Simulation summary

With r2SCAN+rVV10//rev-vdW-DF2, we obtain for the reaction CH2NH2* → CH2* + NH2* on Al/Ru-terminated RuAl(110) (remark: not checked against measurements; the slab's lower magnetic state isn't used) an energy change of the surface reaction, each species adsorbed on its own of -0.45 eV.
Calculations on an O atom (bonded to 3 In and 1 Ga at 1.89 to 2.33 Å) in amorphous indium gallium oxide with an atomic In:Ga ratio of 1:5 (no defects, quench #5) with HSE06 on r2SCAN geometries (remark: such values missed their lab check; a learned potential made the glass) yield a C_Q(¹⁷O) of -3.75 MHz.
With DD-PBE0 on HSE06 geometries, we obtain for W_Hf-V_O in m-HfO2 (Q = +2, S = 1, O site, CN 3, avg. d(O–Hf) = 2.08 Å, ~C1) a spin population summed over all Hf atoms of 0.13 electrons, a spin population summed over all O atoms of 0.49 electrons and a spin population summed over all W atoms of 1.37 electrons.
Calculations on the reaction Rh(C2H4)2(Cp)* → Rh(C2H4)2* + (Cp)* on Rh(211) precovered with 1.7 (Cp) per nm² (A = 1.78 nm²) with rev-vdW-DF2 (remark: the saddle has no imaginary mode on a rigid slab; the search may have missed a lower arrangement of the layer; the saddle is mainly another motion than the bond's breaking) yield a Rh-C separation at the saddle point for the dissociating bond of 2.22 Å, a net Bader charge on the adsorbate in the activated complex of -0.35 e and an E_ZPE(TS) − E_ZPE(IS) of -0.01 eV.
Calculations on a bilayer of H-MoSeTe (Se-Mo-Te from the bottom) in AbA CbC stacking (sites lettered from the bottom, anions in capitals) with optB86b-vdW (remark: not checked against measurements) yield an E_VBM − E_vac (top side) of -4.422 eV and an E_CBM w.r.t. the vacuum above the top surface of -3.602 eV.
With ωB97M-V//ωB97X-D3(BJ), we obtain for GeH(OH)3 + H2O → Ge(OH)4 + H2 (gas-phase protonolysis) an Eckart tunneling coefficient of the highest-lying transition state at 100 °C of 4.6, an Eckart tunneling coefficient of the highest-lying transition state at 200 °C of 2.3, an Eckart tunneling coefficient of the highest-lying transition state at 300 °C of 1.7 and an Eckart tunneling coefficient of the highest-lying transition state at 400 °C of 1.5.
With r²SCAN, we obtain for Ta dopant at an Hf lattice site, cation-plane coherent TB on (111), in HfN [Fm-3m] a tantalum Bader net charge at the nearest site to the fault plane of 1.46 e, a nearest-neighbor distance of Ta on the site nearest the fault plane of 2.285 Å, a net atomic charge of Ta from Bader analysis, far from the fault of 1.69 e, a distance between Ta and its closest neighboring atom, far from the fault of 2.277 Å and a relaxation volume Ω_rel in the bulk-like region distant from the fault of -2.0 Å3.
With LAK on r2SCAN geometries, we obtain for an O atom (bonded to 1 Ga and 2 Zn; 3.47 Å from the defect) at an O vacancy with one H 4.0 Å away (charge -1; as H on metal; the missing O was bonded to 2 Ga and 2 Zn; the metals nearest to the vacant site are Ga at 1.3 Å, Zn at 1.8 Å, Zn at 2.0 Å, Zn at 3.1 Å and Ga at 3.6 Å) in amorphous indium gallium zinc oxide with an atomic ratio of In:Ga:Zn = 1:3:6 (remark: such values missed their lab check; a learned potential made the glass; metals trap two of the electrons, and in HSE06 such forms are almost never as stable as charge +1; includes a lasting rearrangement of the glass; the sign means little, as η is near 1) a C_Q(¹⁷O) of 3.52 MHz.